{"formula": "NdCd (100) on a BaO (100) substrate", "xc": "r²SCAN+rVV10 with HSE06 band edges", "remark": "this method failed a lab check: a barrier's change between two metals on one substrate; 4f levels left out", "electron injection barrier [eV]": 0.0398, "hole injection barrier [eV]": 3.19}
{"formula": "W (110)/LiF (001)", "xc": "r²SCAN+rVV10", "remark": "this method failed a lab check: a work of adhesion's change between two substrates", "interfacial cleavage energy [J m-2]": 0.350, "work of adhesion (limited to the metal's work of cohesion) [J m-2]": 0.348, "contact angle (CA) [deg]": 156}
{"formula": "Au (100) on TiC (100)", "xc": "r²SCAN+rVV10", "work of separation (WoS) [J m-2]": 1.87, "minimum distance across the interface d_min [Å]": 2.23, "work function difference (film minus the substrate) [eV]": 0.507}
{"formula": "cubic La (100) on a LiCl (100) substrate", "xc": "r²SCAN+rVV10 with HSE06 band edges", "remark": "this method failed a lab check: a barrier's change between two metals on one substrate", "electron injection barrier [eV]": 2.43, "hole injection barrier [eV]": 5.46}
{"formula": "monoclinic ZrO2 (110) on CaAl4O7 (110)", "xc": "r²SCAN+rVV10", "work of separation (WoS) [J m-2]": 2.39, "minimum distance across the interface d_min [Å]": 1.73, "interface dipole potential step ΔV [eV]": 0.0852}
{"formula": "Fm-3m KCl(100) on Fm-3m Mg2Ge(110)", "xc": "r²SCAN+rVV10 with HSE06 band edges", "valence-band offset (film minus the substrate) [eV]": -5.34, "conduction-band offset (film minus the substrate) [eV]": 0.834}
{"formula": "Pd8Ge", "sg": "I4/mmm", "xc": "r²SCAN+rVV10", "work of adhesion to sapphire(0001) (r2SCAN+rVV10) [J m-2]": 1.51, "interfacial energy γ_int on a sapphire(0001) substrate calculated with r2SCAN+rVV10 [J m-2]": 2.33, "wetting ratio on sapphire(0001) (r2SCAN+rVV10)": 0.44}
{"formula": "I4/mmm TiH2(101) on Fm-3m MgS(100)", "xc": "r²SCAN+rVV10", "minimum distance across the interface d_min [Å]": 2.19, "interface dipole potential step ΔV [eV]": 0.764}
{"formula": "Ag (111) on Dy2O2Te (103)", "xc": "r²SCAN+rVV10", "remark": "this method failed a lab check: work of separation", "work of separation (WoS) [J m-2]": 1.03}
{"formula": "cubic K3W4O12", "sg": "Im-3m", "xc": "r²SCAN", "density ρ [g/cm3]": 7.36, "E_hull (compound itself excluded from the hull) [meV per atom]": 10, "cohesive energy [eV per atom]": 5.95, "electronic density of states at the Fermi level N(EF) [per eV per atom]": 0.18}
{"formula": "rhombohedral Zr2W3Re", "sg": "R-3m", "xc": "r²SCAN", "net spin moment [μB per atom]": 0.00}
{"formula": "tetragonal Y2InGe2", "sg": "P4/mbm", "xc": "r²SCAN", "energy liberated by reaction with solid Al [eV per Al atom]": 0.24, "relative mass increase Δm/m0 for the first Al uptake step [%]": 4.1}
{"formula": "Cr3N2", "sg": "R-3c", "xc": "r²SCAN+rVV10", "remark": "the magnetic order is undecided", "maximum local moment m_max [μB]": 1.82, "saturation magnetization [T]": 0.00, "modulus of the electron spin polarization P(EF) [%]": 0.00, "FM stabilisation energy against the most favourable competing order [meV per magnetic atom]": -175}
{"formula": "Al (111) on BaI2 (001)", "xc": "r²SCAN+rVV10", "remark": "this method failed a lab check: work of separation", "work of separation (WoS) [J m-2]": 0.349}
{"formula": "PbI2 (0001) [4H polytype] on CuInS2 (110)", "xc": "r²SCAN+rVV10", "work of separation (WoS) [J m-2]": 0.219, "minimum distance across the interface d_min [Å]": 3.31, "interface dipole potential step ΔV [eV]": -0.449}
{"formula": "Ti3P", "sg": "P42/n", "case": "(001) surface", "xc": "r²SCAN", "surface energy σ [J m-2]": 2.15}